Computed values

At the HSE06 ΔSCF on r2SCAN geometries level, a Zn atom (with a share of the trapped electrons; neighbours O at 2.03, 2.14, 2.21 and 2.49 Å; nearest metal Zn at 2.58 Å; 1.62 Å from the defect) at an O vacancy (charge 0; the missing O was bonded to 3 Zn; nearest metals Zn at 1.6 Å, Zn at 1.7 Å, Zn at 2.1 Å, Zn at 3.0 Å and Zn at 3.0 Å) in a-InGaZnO (In:Ga:Zn = 1:1:4) (remark: not checked against measurements; a learned potential made the glass) shows a Zn 2p binding energy relative to the average for zinc in the defect-free film of -0.19 eV.